Calculated properties

Q: What does r2SCAN+rVV10 give for single indium atom on free-standing graphene with a four-atom vacancy centred on one C with its three neighbours, its 6 edge atoms each bonded to one H (where it lands, in a periodic sheet of 74 atoms)?
A: The φ on the metal-atom side is 4.10 eV.

Task: estimate the PBE0-D3(BJ)//ωB97X-D3(BJ) result for gaseous MoF5⁻ (triplet, anion of: molybdenum pentafluoride) (remark: the singlet is spin-contaminated, so the true gap is probably about twice this).
Answer: singlet–triplet splitting ΔE_ST (singlet minus triplet, no ZPE) 0.40 eV

Task: estimate the scalar-relativistic ωB97M-V result for the carbon–ruthenium neutral-atom pair in isolation (lowest electronic state found, relative to the separate atoms) (remark: not checked against measurements).
Answer: interatomic potential at 0.45 Å 737.2 eV, interatomic potential at 0.5 Å 545.9 eV, interatomic potential at 0.6 Å 310.5 eV, interatomic potential at 0.7 Å 176.2 eV, interatomic potential at 0.8 Å 96.19 eV and interatomic potential at 0.9 Å 50.44 eV

Q: What does ωB97X-D3(BJ) give for gaseous W(OC6H5)F5?
A: The total dipole moment is 4.94 D.

Task: estimate the optB88-vdW//rev-vdW-DF2 result for the elementary step Si2H6(ad) → SiH3SiH2(ad) + H(ad) on acac-modified Ir(111) (ligand density 3.1 nm⁻²) (1.61 nm² cell, acac: acetylacetonate) (remark: the same calculation in rev-vdW-DF2 missed its lab check on clean surfaces' barriers; it may split as it lands; the layer has a lower arrangement that the search missed; the barrier may be too high, as the path starts above the reactants' lowest state; the layer rearranges into a higher form than its reference, and a lower one may exist; the search may have missed a lower arrangement of the layer; the saddle is mainly another motion than the bond's breaking).
Answer: activation barrier relative to the adsorbed reactant 0.67 eV

Task: estimate the transition-state theory on optB88-vdW//r2SCAN+rVV10 result for H2 adsorbed on a full inhibitor layer of (diethylamino)trimethylsilane (bound by SiMe3(NEt2) + H* → SiC3H9* + C4H11N; 2.7 per nm²) on amorphous Al2O3 with 7.2 OH/nm² (1.11 nm² cell, gas at 10 Pa) (remark: r2SCAN+rVV10 missed its lab check on layers' densities and losses; one patch of a glass that a learned potential made; the slab has a lower form).
Answer: log10(equilibrium coverage) of the molecularly adsorbed species at 250 °C, as a fraction of sites and with reactions neglected -7.7

Q: What does DFT (r2SCAN) give for an In atom (neighbours O at 2.06, 2.09, 2.25 and 2.49 Å; H at 1.82 Å; nearest metal Zn at 3.28 Å; 1.82 Å from the defect) at interstitial H (charge -1; as H on metal; nearest metals In at 1.8 Å, In at 2.0 Å, Ga at 2.8 Å, Zn at 3.3 Å and Zn at 3.4 Å) in amorphous InGaZnO_x (In/Ga/Zn molar ratio 4/2/3) (remark: not checked against measurements; a learned potential made the glass; usually not the lowest form at this charge; includes a lasting rearrangement of the glass; without the cell's charged background, about 0.2 eV higher per unit of positive charge; with the core hole its sign may differ)?
A: The initial-state contribution to the In 1s binding energy shift from the average over In atoms in the defect-free film is 0.42 eV and the initial-state ΔBE(In 1s) vs. the same atom without the defect is 0.29 eV.

Task: estimate the B2GP-PLYP-D3(BJ)//ωB97X-D3(BJ) result for the MoCl3⁺ + Br + 2e⁻ channel in electron ionization of gaseous MoCl3Br (remark: not checked against measurements).
Answer: thermochemical threshold E_th(0 K) 11.82 eV

Q: What does DFT (r2SCAN) give for Mn on the Cu site at the (112)[1-10] symmetric tilt grain boundary of θ-CuAl2 (1.21 solute atoms per nm²) (remark: may include another fault beside the boundary; a lower structure may exist; the functionals differ on the solute's moment)?
A: The Mn impurity moment is 2.34 μB.

Q: What does RPBE give for an O vacancy near the interface of SiO2 on a Si0.75Ge0.25(001) layer strained to the Si lattice (0.9 Å into the Si0.75Ge0.25 from interface 1, total charge 0, reaction: Si-Si + H2 → Si-H + H-Si) (remark: one path at one site in one model; not checked against measurements)?
A: The E_TS − E_FS is 1.76 eV.

Task: estimate the r2SCAN+rVV10 result for Ne/1H-WSe2 (one Ne atom, pristine free-standing monolayer) (at the transition state for passing through).
Answer: vertical distance from the central plane of the sheet 0.80 Å, Bader effective charge of Ne -0.15 e, shortest distance between the guest Ne and the W atoms of the sheet 2.29 Å, aperture widening (avg. in-plane shift of nearest atoms away from guest) 0.24 Å, greatest distance by which a membrane atom is displaced 0.35 Å and energy penalty for distortion of the host sheet 2.40 eV

Task: estimate the transition-state theory on optB88-vdW//r2SCAN+rVV10 result for the reaction O-H* + Ru(tmm)(CO)3 → O-Ru(CO)3(tmm·H)* (Ru(tmm)(CO)3 = tricarbonyl(trimethylenemethane)ruthenium) at a full inhibitor layer of (dimethylamino)trimethylsilane (bound by SiMe3(NMe2) + H* → SiC3H9* + C2H7N; 2.8 per nm²), less one molecule per cell, on amorphous SiO2 with 4.1 OH/nm² (1.45 nm² cell, gas at 10 Pa) (remark: not checked against measurements; one patch of a glass that a learned potential made; the product can fall back, so it assumes a further step that takes 1 s; the slab has a lower form; with estimated vibrations).
Answer: log10 of the site-normalised net rate (s⁻¹) at 150 °C, parallel reactions not considered -11.5, log10 of the site-normalised net rate (s⁻¹) at 250 °C, parallel reactions not considered -11.7 and log10 of the site-normalised net rate (s⁻¹) at 350 °C, parallel reactions not considered -12.1

Task: estimate the r2SCAN-D4//ωB97X-D3(BJ) result for the gas-phase dissociation MoCl4(NCMe)2 → MoCl3(NCMe)2 + Cl (NCMe: acetonitrile) (remark: not checked against measurements).
Answer: bond dissociation energy at 0 K 3.08 eV

Task: estimate the PBE0-D3(BJ)//ωB97X-D3(BJ) result for the gas-phase dissociative electron attachment e⁻ + GeHMe2Cl → GeHMeCl⁻ + CH3 (remark: not checked against measurements).
Answer: thermochemical threshold E_th(0 K) 1.28 eV

Task: estimate the HSE06 on r2SCAN geometries result for an O atom (bonded to 1 Ga and 2 Zn at 1.80 to 1.89 Å) in amorphous InGaZnO4 with a low mass density of 4.75 g cm⁻³ (defect-free, quenched sample 8) (remark: such values missed their lab check; a learned potential made the glass).
Answer: ¹⁷O quadrupole coupling C_Q (eQV_zz/h) 3.76 MHz

Task: estimate the DFT (r2SCAN) result for a substitutional Br impurity in cubic diamond (carbon) (remark: the spin is unsure).
Answer: Br local moment for q = 0 (PAW sphere) 0.19 μB and Br local moment for q = -1 (PAW sphere) 0.36 μB